Calculated properties

Task: estimate the RPBE on rescaled r²SCAN geometries result for a free-standing 0.61 nm diameter [2-1-10] nanowire of hexagonal Ti (space group P63/mmc) (5 atoms per repeat) (remark: not checked against measurements; partly reconstructed from the ideal cut).
Answer: excess energy over the bulk crystal (0 K) 1.346 eV/atom and excess energy per nominal surface area (0 K) 1.87 J/m²